isolated Rh adatom at an Si-alloyed B-type step edge on Rh(111) (Si in alternate edge sites) | transition-state theory on PBEsol (remark: the same calculation in r2SCAN+rVV10 missed its lab check on barriers; the added element's arrangement is assumed) | rate constant k(25 °C) per path for descent of the step by hopping: 620000 s⁻¹ | rate constant k(100 °C) per path for descent of the step by hopping: 1.2e+07 s⁻¹ | rate constant k(250 °C) per path for descent of the step by hopping: 3.8e+08 s⁻¹ | rate constant k(400 °C) per path for descent of the step by hopping: 2.5e+09 s⁻¹
isolated Cu adatom at an Ni-alloyed B-type step edge on Cu(111) (Ni in alternate edge sites) | transition-state theory on RPBE with r2SCAN+rVV10's prefactor (remark: the same calculation in r2SCAN+rVV10 missed its lab check on barriers; the added element's arrangement is assumed) | rate constant k(25 °C) per path for descent of the step by hopping: 900000 s⁻¹ | rate constant k(100 °C) per path for descent of the step by hopping: 1.7e+07 s⁻¹ | rate constant k(250 °C) per path for descent of the step by hopping: 4.9e+08 s⁻¹ | rate constant k(400 °C) per path for descent of the step by hopping: 3.1e+09 s⁻¹